MACE-MPA-0 (machine-learned potential) gives tetragonal dimolybdenum boride (+2% biaxial strain in the (001) plane) a total energy per atom referenced to zero strain of 14.43 meV/atom and a mean in-plane stress σ∥ (positive = tensile) of 9.341 GPa.

GFN1-xTB (tight binding) predicts that Ga3AlN4 [Cm, monoclinic] (+2.4% uniaxial strain along [001]) has a total energy per atom referenced to zero strain of 3.252 meV/atom and a stress along the uniaxial loading direction (positive for tension) of 3.382 GPa.

GFN1-xTB (tight binding) predicts that α-gallium oxide (-1% uniaxial strain along [0001]) has a total energy per atom referenced to zero strain of 0.608 meV/atom and a stress along the uniaxial loading direction (positive for tension) of -1.852 GPa.

DFT-PBEsol predicts that Sc2InN3 [Immm, orthorhombic] (+4.5% shear strain between [100] and [010]) has a total energy per atom referenced to zero strain of 11.00 meV/atom and a shear stress component of 6.697 GPa.

DFT-PBE predicts that KPd2O3 [R-3m] (-0.5% biaxial strain in the (0001) plane) has a total energy per atom referenced to zero strain of 0.475 meV/atom and a mean in-plane stress σ∥ (positive = tensile) of -0.789 GPa.

DFT-r2SCAN predicts that In6PAs5 [P3m1, trigonal] (+2.4% biaxial strain in the (0001) plane, other dimensions held) has a total energy per atom referenced to zero strain of 13.38 meV/atom and a mean in-plane stress σ∥ (positive = tensile) of 2.984 GPa.

DFT-r2SCAN predicts that In3PAsSb [Cm, monoclinic] (-1.5% uniaxial strain along [100]) has a total energy per atom referenced to zero strain of 1.867 meV/atom and a stress along the uniaxial loading direction (positive for tension) of -1.331 GPa.

SevenNet-l3i5 (machine-learned potential) predicts that a two-dimensional crystal of CuFeCl4 (+0.5% biaxial strain in its plane) has a total energy per atom referenced to zero strain of 0.222 meV/atom and a mean normal membrane stress (tension positive) of 0.189 N/m.

MACE-MPA-0 (machine-learned potential) predicts that Cd5SeTe4 [R3m, rhombohedral] (-0.8% biaxial strain in the (0001) plane) has a total energy per atom referenced to zero strain of 0.918 meV/atom and a mean in-plane stress σ∥ (positive = tensile) of -0.524 GPa.

DFT-PBEsol gives Zr2PbSiO8 [I-4m2, tetragonal] (+2.4% uniaxial strain along [001]) a total energy per atom referenced to zero strain of 6.563 meV/atom and a stress along the uniaxial loading direction (positive for tension) of 6.989 GPa.

DFT (LDA) gives Cd2Zn3S3Se2 [R3m, rhombohedral] (-3% uniaxial strain along [0001]) a total energy per atom referenced to zero strain of 5.848 meV/atom and a stress along the uniaxial loading direction (positive for tension) of -2.732 GPa.

AM05 predicts that MgCdSSe [P3m1] (-2.4% biaxial strain in the (10-10) plane, other dimensions held) has a total energy per atom referenced to zero strain of 10.71 meV/atom and a mean in-plane stress σ∥ (positive = tensile) of -2.891 GPa.